bilayer of α-In2Se3 (fourfold side up) on α-In2Se3 (fourfold side down) in AbBcA AcBbA stacking, anion sites in capitals, lowest plane first, at a biaxial strain of -4%; DFT-LDA (remark: not checked against measurements; a layer's own planes slip at some shifts, so it may keep its form only by symmetry); total energy relative to the AbBcA BaCcB stacking: 80.00 meV per unit cell; interlayer distance between facing atomic planes: 3.684 Å